Calculated properties

According to PBEsol, the (001) surface of WCu in Cmme (8.0 Å film) (remark: doubtful: it includes the strain energy of another functional's geometry) has a surface energy of 3.8 J/m².